| compound | symmetry | case | functional | remark | result |
|---|---|---|---|---|---|
| rock-salt AgCl | Fm-3m, cubic | [001] axis strained by +3%, remaining dimensions unchanged | r2SCAN | - | average distance from each atom to its closest neighbor 2.773 Å; shortest center-to-vertex distance in the Cl coordination polyhedron 2.773 Å; maximum distance from Cl to its first-shell neighbors 2.856 Å |
| rhombohedral CdMnO₂ | R-3m, rhombohedral | under biaxial strain of +2.25% in the (0001) plane, other dimensions fixed | PBE | not the ground state | average distance from each atom to its closest neighbor 2.310 Å; shortest center-to-vertex distance in the Mn coordination polyhedron 2.269 Å; maximum distance from Mn to its first-shell neighbors 2.269 Å |
| cubic ZrSiO₄ | F-43m, cubic | at the lattice parameters of GeSiO₄ | PBEsol | - | average distance from each atom to its closest neighbor 1.570 Å; average Zr-site bond length (4 nearest neighbors) 1.806 Å |
| HfZr3O8 | P-4m2 | +2% uniaxial strain along [110], other dimensions held | PBEsol | - | average distance from each atom to its closest neighbor 2.080 Å; shortest center-to-vertex distance in the Zr coordination polyhedron 2.082 Å; maximum distance from Zr to its first-shell neighbors 2.083 Å |